{"formula": "HCHO* → CH2* + O* on Ru(0001) already carrying 9.8 × 10¹⁴ CO/cm²", "case": "cell cross-section 1.02 nm^2", "xc": "RPBE//rev-vdW-DF2", "activation barrier from the adsorbed reactant [eV]": 1.33, "reverse activation barrier from the separately adsorbed products [eV]": 1.80, "energy of the transition state less that on the clean surface, both relative to the gas [eV]": 0.97}
{"formula": "hydrogen transfer to the surface (AlH(CH3)2* → Al(CH3)2* + H*) on Al-terminated Al3Ta(110) with an initial Al adatom density of 17.2 nm⁻²", "case": "cell cross-section 1.4 nm^2", "xc": "rev-vdW-DF2", "remark": "this method puts whole depositions too far uphill", "reaction energy (each species adsorbed separately) [eV]": 0.04}
{"formula": "hydroxylated monoclinic HfO2(-111) (2.3 terminal OH nm⁻², 2.3 bridging OH nm⁻²)", "case": "etch step HF(g) → F (on 1 Hf) + H (on 1 O), with the surface's H-O formed, and O-H parted (HF splitting its H-F bond, starting over Hf and O), 1.31 nm^2 surface supercell", "xc": "r2SCAN+rVV10", "zero-point correction to the reaction energy (from the separated reactants to the product) [eV]": 0.13}
{"formula": "the aqueous cleavage of the Si-Si bond of Si(OH)F-Si on an edge of a ten-atom cage cut from silicon and capped with H, as on a (100) face (a cluster model of silicon) by acid hydrolysis with H3O⁺", "case": "3 further explicit waters, etchant at 1 mol/L, associative path", "xc": "r2SCAN-D4/SMD//B3LYP-D4", "remark": "this method missed its lab check; in ωB97M-V/SMD it lies below a neighboring minimum, so is no barrier from that side; probably too high, as the hydronium must stay beside the bond", "Gibbs energy of the second transition state relative to the separated reactants (H transfer, 25 °C) [kJ/mol]": 84.6, "Gibbs energy of the fourth transition state relative to the separated reactants (2 H transfers, 25 °C) [kJ/mol]": 93.6}